Computed values

## reaction Cu(acac)* + O* → Cu(CH3C(O)CHC(CH2)O)* + OH* on Cu(111), acac: acetylacetonate
harmonic transition-state theory on optB88-vdW//rev-vdW-DF2 results
remark: the same calculation in rev-vdW-DF2 missed its lab check on barriers
log10 of the forward rate constant in s⁻¹ at 200 °C, per site at unit coverages: 6.1
log10 of the forward rate constant in s⁻¹ at 300 °C, per site at unit coverages: 7.1
log10 of the forward rate constant in s⁻¹ at 400 °C, per site at unit coverages: 7.7
log10 k_b (s⁻¹ per site, unit coverages) at 300 °C: 8.2

## 4H-SiC [P63mc], B on Si's site next to interstitial H, in its lowest form at each charge
DFT-r2SCAN results
remark: not checked against measurements
acceptor ionization energy (0/1-): 2.60 eV
pressure dependence of the (0/-1) level above E_V, d(E_T − E_V)/dP: 5 meV/GPa
pressure coefficient of E_C − ε(0/-1): -3 meV/GPa

## wurtzite GaN [P6_3mc], substitutional sodium on the gallium site, charge -1, spin 1/2, about Cs symmetry, nucleus: Na with 4 N at 2.19 to 2.26 Å, part of the defect, 2.26 Å from the atom with the most spin
DFT-HSE06 results
C_Q(²³Na): 6.19 MHz
electric field gradient asymmetry parameter: 0.15
Voronoi atomic spin population ρ: 0.025 electrons
atomic s spin population ρ_s (PAW sphere): -0.001 electrons
p-orbital spin population in the atom's PAW sphere: 0.009 electrons

## amorphous Ga-Zn-O with Ga:Zn = 1:2, O atom (neighbours Zn at 1.97 Å (which has 4 O), Zn at 1.99 Å (4 O), Ga at 2.06 Å (5 O), Zn at 2.11 Å (5 O); 2.62 Å from the defect) at an O vacancy (charge +2; the missing O was bonded to 4 Zn; nearest metals Zn at 2.2 Å, Zn at 2.6 Å, Zn at 3.0 Å, Ga at 3.1 Å and Zn at 3.2 Å)
DFT-r2SCAN results
remark: such values missed their lab check; a learned potential made the glass; the sign means little, as η is near 1
¹⁷O quadrupolar coupling constant C_Q: 2.40 MHz
quadrupolar asymmetry parameter η_Q: 0.95

## amorphous SiO2 with 4.1 OH per nm², carrying the product of O-H* + Ru(dmpd)2 → O-Ru(dmpd)* + Hdmpd, reaction Ru(dmpd)* + H2 → RuH(dmpd)* + H* (with that H on an atom that held the fragment), 1.45 nm² cell, gas at 10 Pa
transition-state theory on optB88-vdW//r²SCAN+rVV10 results
remark: not checked against measurements; one patch of a glass that a learned potential made; the precursor's own reaction is doubtful; the product can fall back, so it assumes a further step that takes 1 s; the slab has a lower form
log10 of the net turnover frequency in s⁻¹ at 150 °C, neglecting competing reactions: -14.2
log10 of the net turnover frequency in s⁻¹ at 250 °C, neglecting competing reactions: -13.5
log10 of the net turnover frequency in s⁻¹ at 350 °C, neglecting competing reactions: -13.0
log10 of the net turnover frequency in s⁻¹ at 450 °C, neglecting competing reactions: -12.7

## hydroxylated wurtzite ZnO(0001), with 5.6 bridging OH per nm², band of the bend of OH bonded to three Zn (the higher in wavenumber of 2 such; one mode per cell) at the reacting site after the step O-H* + SiMe3(NMe2) → O-SiMe3* + HNMe2, 1.1 nm² cell
r²SCAN+rVV10 results
remark: such values missed their lab check in r2SCAN+rVV10; the slab has an unscreened polarization field; the product may have lower forms
vibrational frequency in the harmonic approximation: 621 cm⁻¹
harmonic wavenumber ν̃ of the deuterated analogue (D instead of H): 458 cm⁻¹

## Ir(CH3C(O)CHC(CH2)O)(acac)2 adsorbed on Si-terminated IrSi(011) (axes b < a < c), acac: acetylacetonate
r²SCAN+rVV10//rev-vdW-DF2 results
remark: the same calculation in rev-vdW-DF2 missed its lab check
formation energy taking Ir(s), CH4(g), H2O(g) and H2(g) as the reference states: 15.50 eV

## 6-atom cobalt cluster on the bare (001) face of β-Mo2N, lowest flat-lying form
DFT-PBEsol results
remark: the flat form isn't level
minimum Co–Co distance within the cluster: 2.22 Å
d_min to surface N: 1.79 Å
sum of the Bader charges of the cluster atoms: -0.93 e
cluster-projected net spin moment, Hirshfeld scheme: 6.9 μ_B
adhesion energy relative to the free cluster frozen in its supported geometry (positive = bound): 15.23 eV

## amorphous In-Ga-O with In:Ga = 3:1, In atom (bonded to 6 O; 3.84 Å from the defect) at interstitial H (charge +1; as a hydroxyl; nearest metals Ga at 2.4 Å, In at 2.5 Å, Ga at 2.5 Å, In at 2.6 Å and In at 3.3 Å)
HSE06 on r²SCAN geometries results
remark: such values missed their lab check, which had only other elements; a learned potential made the glass
C_Q (e²qQ/h) of ¹¹⁵In: 88 MHz

## gaseous [(NbCl5)2]⁺, doublet, cation of: niobium pentachloride dimer
ωB97X-D3(BJ) results
zero-point energy: 0.422 eV

## CdHfO3 with the perovskite structure, stress-free, space group R3c, pseudocubic axes a ≤ b ≤ c
DFT-PBEsol results
remark: not checked against measurements
mean interoctahedral B–X–B bond angle: 145.2 °
maximum angular distortion of the unit cell from 90°: 2.4 °

## Sm-type Li
RPBE results
unit-cell parameter a referred to hexagonal axes: 3.099 Å
cell dimension c referred to hexagonal axes: 22.781 Å